Computed values

rev-vdW-DF2 gives the reaction HCOOH* → HCOO* + H* on Ru(10-15) (remark: not checked against measurements) a reaction energy at infinite separation of the adsorbed species of -1.26 eV.

PBE0-D3(BJ)//ωB97X-D3(BJ) predicts that the gas-phase ion-pair formation e⁻ + LaHEt2 → LaHEt⁺ + C2H5⁻ + e⁻ (remark: not checked against measurements) has a 0 K thermochemical limit for the reaction of 8.07 eV.

r²SCAN gives an O atom (neighbours Zn at 1.88 Å (which has 4 O), In at 2.18 Å (6 O), In at 2.18 Å (6 O), In at 2.27 Å (6 O); 2.42 Å from the defect) with the most spin in its sphere at interstitial H (charge 0; as H on metal; nearest metals Zn at 1.7 Å, In at 1.8 Å, Zn at 2.7 Å, Ga at 3.3 Å and In at 3.4 Å) in amorphous oxide with a metal composition of In:Ga:Zn = 1:1:2 (remark: a learned potential made the glass; the structure isn't a minimum in HSE06; this form is never the stable one in HSE06) an integrated s spin density within the atom's PAW sphere of 0.004 electrons and a spin-up minus spin-down p occupancy of the atom's PAW sphere of 0.185 electrons.

r²SCAN predicts that an O atom (bonded to 2 In and 1 Ga at 1.90 to 2.15 Å) in amorphous oxide with a metal composition of In:Ga:Zn = 3:1:1 (defect-free, quenched sample 2) (remark: such values missed their lab check; a learned potential made the glass) has a ¹⁷O quadrupole coupling constant (C_Q) of 5.60 MHz and a ηQ of 0.66.

HISS gives O_i in low-density a-InGaZnO₄ (ρ = 5.53 g/cm³) (at a site where it rests at charge 0 as a peroxide ion, with O bonded to Zn at 2.05 Å, Zn at 2.05 Å, Zn at 2.35 Å, and O bonded to Zn at 2.14 Å, In at 2.20 Å, In at 2.26 Å) (remark: a learned potential made the glass; not checked against measurements, and a related check on crystals missed; a single hole may be bound too weakly; one site in one model) a trap depth Ec − Et (0/−) of 1.15 eV, a trap depth Ec − Et (−/2−) of 1.57 eV, a trap level Et − Ev (0/−) of 2.29 eV and a trap level Et − Ev (−/2−) of 1.87 eV.

binary-encounter-Bethe (BEB) theory on Hartree-Fock orbitals with an ωB97M-V threshold predicts that gaseous SiCl2(PMe3) (name: dichloro(trimethylphosphine)silicon) (remark: not checked against measurements) has a total EI cross section (8 eV) of 0.0599 Å², a total EI cross section (10 eV) of 0.768 Å², a total EI cross section (12 eV) of 1.60 Å², a total EI cross section (15 eV) of 3.93 Å², a total EI cross section (20 eV) of 8.77 Å² and a total EI cross section (30 eV) of 15.6 Å².

RPBE ΔSCF on r²SCAN+rVV10 geometries gives a Si atom (bonded to 2 F, and to O and Ir of the surface) of intact adsorbed SiF2 on O-covered Ir(111) (0.25 ML, fcc sites, 2×2) (coverage 0.98 per nm²) (remark: not checked against measurements; a bond of the surface opens) an EB(Si 2p3/2) + Φ(adsorbate-free surface) − EB(Si 2p3/2 of Si bonded to 2 F in gas-phase SiF₂) of -4.04 eV.

BEEF-vdW on rev-vdW-DF2 geometries predicts that an ordered monolayer of the thiol C12H26S (R-SH → RS* + H*, R = dodecyl, H* on a surface anion) on bare (1̄11) surface of the monoclinic polymorph of HfO₂ (remark: this kind of calculation missed its lab check; at one density or more, protons moved, so the layer isn't quite the equation's product) has an energetically most favourable coverage on a per-molecule basis, of 2.29 and 4.58 of 2.29 molecules/nm².

optB88-vdW//rev-vdW-DF2 predicts that the reaction Al(CH3CH(CH2)CH3)3(g) + Ni(EtCp)2(g) → NiAl(s) + 2 cyclo[C(CHCH3)CHCHCHCH](g) + 3 CH3C(CH2)CH3(g) + 5/2 H2(g) (remark: this method missed its lab check, putting depositions too far uphill) has a ΔEel for the reaction of 2.29 eV, a Gibbs reaction energy at 200 °C, all gases at 1 bar each of -2.28 eV, a Gibbs reaction energy at 300 °C, all gases at 1 bar each of -3.08 eV and a Gibbs reaction energy at 400 °C, all gases at 1 bar each of -3.88 eV.

ωB97M-V//ωB97X-D3(BJ) predicts that gaseous IrF3(OH) (name: trifluoro(hydroxo)iridium) has an anion relaxation energy (E_relaxed − E_neutral geometry) of -0.32 eV.

r²SCAN gives interstitial H in amorphous In-Zn oxide (In:Zn = 2:1) (charge +1, as a hydroxyl whose O is bonded to In at 2.10 Å, In at 2.16 Å, with the next O 1.82 Å from H) (remark: a learned potential made the glass; this method's wavenumbers just missed their lab check) a harmonic ν(O-H) of 3361 cm⁻¹, an O-H bond length of 0.984 Å and a q_Bader(H) of 0.62 e.

PBEsol gives interstitial B in PtSi in Pnma (remark: not checked against measurements; the crystal distorts easily, so it may depend on the cell; a host atom left its site as it relaxed) a relative formation energy of B (most stable site = 0) under extreme Pt-rich conditions, at which a native defect forms at no energy cost of 2.20 eV, a relative formation energy of B (most stable site = 0) under extreme Si-rich conditions, at which a native defect forms at no energy cost of 1.89 eV and a formation energy relative to the most stable B site, at the midpoint of the chemical potential range of 1.72 eV.

DD-PBE0 gives H_i in a-In-Zn-O (In:Zn = 1:3) (153-atom sample no. 6, Fermi level at the conduction band minimum, against ½H2) (remark: a learned potential made the glass; not checked against measurements; includes a lasting rearrangement of the glass) a ΔEf of OH adjacent to two trapped electrons at its lowest-energy site (q = -1) of 0.62 eV.

optB88-vdW//rev-vdW-DF2 gives SiH₂Cl* → SiH₂* + Cl* on Co/Si-terminated CoSi(100) (remark: the same calculation in rev-vdW-DF2 missed its lab check; the top lies below the separated reactants or products) an activation barrier relative to the adsorbed reactant of 0.12 eV.

rev-vdW-DF2 predicts that the band of the bend of OH bonded to Si (mixed with the Si-O stretch of OH bonded to Si; the lower in wavenumber of 2 such; one mode per cell) at the reacting site before the step O-H* + O-SiCl3* → (O)2SiCl2* + HCl (earlier: SiCl4 binds at O-H and loses Cl as HCl) on amorphous SiO2 with 4.1 OH per nm² (1.5 nm² cell) (remark: not checked against measurements; one small patch, and a learned potential made the glass) has an out-of-plane IR intensity per cell of 130 km/mol.

ωB97M-V//r²SCAN+rVV10 predicts that SiMe2(NMe2)2 adsorbed on bare Si0.5Ge0.5(100), with buckled dimers (p(2×2)) (coverage 0.82 per nm², intact) (remark: the same calculation in r2SCAN+rVV10 missed its lab check; one random arrangement of the alloy; at best metastable, as a reacted form is lower in r2SCAN+rVV10) has an adsorption energy, negative when adsorption is favourable of -1.99 eV.

rev-vdW-DF2 gives a single Cr adatom on bare TiN(100) (remark: the same calculation in r2SCAN+rVV10 missed its lab check on barriers; the program warned about an electronic state) a hopping diffusion barrier E_hop along the lowest-barrier direction of 0.480 eV.

r²SCAN+rVV10 predicts that Cu 3-mer on clean Ge(100) reconstructed p(2×2) with buckled dimers (unreacted with the surface) (remark: this method missed its lab check; may include a change of the surface itself; an atom lies within the surface) has an energy of the heaped or upright form less the flat-lying form of -0.20 eV.

scalar-relativistic MP2 gives an isolated pair of neutral P and Pd atoms (lowest electronic state found, spin-unrestricted) (remark: unlike r2SCAN's) a N↑ − N↓ at 0.3 Å separation of 1, a N↑ − N↓ at 1.5 Å separation of 1, a N↑ − N↓ at 1.6 Å separation of 1, a N↑ − N↓ at 1.8 Å separation of 1 and a N↑ − N↓ at 2 Å separation of 1.

r²SCAN+rVV10 on rescaled PBEsol geometries gives the step edge parallel to [001] between (110) terraces of Mo in Im3̄m, No. 229 (unreconstructed, one layer high, from the vicinal (310) surface with terraces 4.4 Å wide) (remark: such dipoles came out smaller than the few measured ones) a step-induced dipole moment μ per edge repeat (μ > 0 lowers the work function) of 0.303 D.

r²SCAN+rVV10 gives N₂O on mono-F-terminated Si(100)-(2×1), both dimer atoms carrying one F each (coverage 0.85 per nm², reacted: split into N2 (unbound) and O (on Si), 1 N-O bond opened) (remark: not checked against measurements; other products may be lower) an E_ads for reactive adsorption from the gas phase (negative if exothermic) of -5.30 eV.

r²SCAN+rVV10 gives a freestanding (101)-oriented Hf₀.₅Zr₀.₅O₂ thin film 12 cation layers thick, cut from the ferroelectric orthorhombic Pca2_1 phase (polar axis c, Hf and Zr in alternate planes, with 1 × (F⁻ added on the positive face and O replaced by F on the negative face) per 37 Å² cell) (remark: not checked against measurements) an average Bader charge per cation in cation layer 1 from the P+ surface of 2.62 e, an average Bader charge per cation in cation layer 2 from the P+ surface of 2.66 e, an average Bader charge per cation in cation layer 3 from the P+ surface of 2.67 e, an average Bader charge per cation in cation layer 4 from the P+ surface of 2.67 e, an average Bader charge per cation in cation layer 5 from the P+ surface of 2.67 e and an average Bader charge per cation in cation layer 6 from the P+ surface of 2.67 e.

B2GP-PLYP-D3(BJ)//ωB97X-D3(BJ) predicts that the gas-phase ion-pair process e⁻ + Mo(CO)(NO) → Mo(CO)⁺ + NO⁻ + e⁻ (remark: not checked against measurements; a ground state's spin is unsure; spin-contaminated) has a 0 K thermochemical limit for the reaction of 9.00 eV.

r²SCAN + SOC gives Ga₃RuY in Pm3̄m, No. 221 (r2SCAN structure) a ρλ at constant λ of 22.1 ×10⁻¹⁶ Ω m².

r²SCAN-D4//ωB97X-D3(BJ) predicts that the appearance of F⁺ from gaseous ZrF₄(PH₃) under electron impact (co-products: ZrF₃(PH₃) + 2 e⁻) (remark: not checked against measurements) has a 0 K thermochemical limit for the reaction of 24.17 eV.

LDA gives wurtzite-type GaN with scandium substituted on 16.7% of the cation sites ((0001) film at +2% biaxial strain, one quasi-random Ga40Sc8N48 cell, single domain) (remark: not checked against measurements) a piezoelectric coefficient e33 of 1.74 C m⁻², a piezoelectric coefficient e31 of -0.38 C m⁻², a piezoelectric coefficient e15 of -0.20 C m⁻² and a piezoelectric stress constant e31,f of a clamped thin film of -1.10 C m⁻².

HSE06 on r²SCAN geometries gives an In atom (neighbours O at 2.06, 2.09, 2.10 and 2.18 Å; nearest metal In at 3.20 Å; 2.05 Å from the defect) at an O vacancy (charge +1; the missing O was bonded to 3 In; nearest metals In at 1.7 Å, In at 2.1 Å, In at 2.7 Å, In at 3.0 Å and In at 3.5 Å) in amorphous oxide with a metal composition of In:Ga:Zn = 10:1:1 (remark: not checked against measurements; a learned potential made the glass; the structure isn't a minimum in HSE06; this method's Ga and In couplings were 30 to 70% too small in two measured radicals; the isotropic part lacks core polarization; this form is never the stable one in HSE06) a ¹¹⁵In isotropic hyperfine coupling constant of 375 MHz, a principal hyperfine parameter Aii of ¹¹⁵In (smallest in magnitude) of 332 MHz, a principal ¹¹⁵In hyperfine coupling constant of intermediate magnitude of 336 MHz and a principal ¹¹⁵In hyperfine coupling constant of greatest magnitude of 459 MHz.

ωB97M-V/SMD//B3LYP-D4 predicts that the aqueous cleavage of the Si-O bond of Si(OH)-O at a corner of the cage Si4O6, whose other corners bear H (a cluster model of SiO2) by water (3 further explicit waters, in pure water, associative path) (remark: this method missed its lab check) has an electronic energy ΔE of the prereaction complex referenced to the free reactants of -37.7 kJ mol⁻¹, an electronic energy of transition state 1 (silicon–oxygen bond formation) referenced to the infinitely separated reactants of -17.9 kJ mol⁻¹, a ΔEel (separated reactants → INT1 adduct) of -28.0 kJ mol⁻¹, a ΔE_elec of the H-transfer transition state TS2 vs. separated reactants of -11.6 kJ mol⁻¹, an electronic energy of the addition intermediate Int2 relative to the separated-reactant asymptote of -10.6 kJ mol⁻¹ and an electronic energy of the third transition state (Si–O bond breaking with hydrogen transfer) with respect to the isolated reactants of 8.1 kJ mol⁻¹.

PBEsol on HSE06 geometries predicts that the vacancy–F complex (V(Ga)–F(O)) in monoclinic Ga₂O₃ (charge -1, spin 1/2, on the Ga site with 4 O at a mean 1.84 Å and the O site with 3 Ga at a mean 1.91 Å, about Cs symmetry, nucleus: F with 2 Ga at 1.95 to 1.96 Å, part of the defect, 6.31 Å from the atom with the most spin) (remark: in a test radical the isotropic part was over 25% off the all-electron value) has an a_iso(¹⁹F) of 1.17 MHz and an anisotropic ¹⁹F hyperfine constant b (A∥ = a + 2b) of -0.31 MHz.

BEEF-vdW on rescaled rev-vdW-DF2 geometries predicts that Sb in place of one Ni atom 1.7 Å below the Ni/Si-terminated NiSi(111) surface (axes b < a < c, Sb relaxes off the site) (remark: the same calculation in rev-vdW-DF2 missed its lab check on pure metals; a host atom moved far off its site; metastable, as the impurity lies over 1 eV lower away from the site) has a reaction energy for substituting Sb for Ni, consuming SbH₃(g) and releasing 3/2 H₂(g) and ferromagnetic Ni(s) of 1.47 eV.

r²SCAN+rVV10 predicts that the 180° domain wall on (21-30) in wurtzite SiC (an IDB* with a kink every 2½ cells, whose step moves those kinks, at -2% biaxial strain across the polar axis) (remark: this method missed its lab check) has an expansion normal to the domain wall of 3 pm.

ωB97M-V//ωB97X-D3(BJ) gives the gas-phase ion-pair formation e⁻ + MoO2I → MoO2⁺ + I⁻ + e⁻ (remark: not checked against measurements) a 0 K thermochemical limit for the reaction of 8.77 eV.